DFT results

1. T-GdTaO4: r²SCAN and HSE06 highest infrared-active longitudinal optical mode frequency 820 1/cm